Calculated properties

[HSE06 ΔSCF on r2SCAN geometries] InGaZnO4 with an amorphous structure, In atom (neighbours O at 2.07, 2.23, 2.23, 2.23 and 2.25 Å; H at 1.87 Å; nearest metal Ga at 3.02 Å; 1.87 Å from the defect) at interstitial H (charge -1; as H on metal; nearest metals Ga at 1.9 Å, In at 1.9 Å, Ga at 3.2 Å, Ga at 3.2 Å and Ga at 3.4 Å) (remark: not checked against measurements; a learned potential made the glass; usually not the lowest form at this charge; includes a lasting rearrangement of the glass; without the cell's charged background, about 0.2 eV higher per unit of positive charge): core-level In 3d binding-energy shift (relative to its element's mean in the defect-free film) = -0.02 eV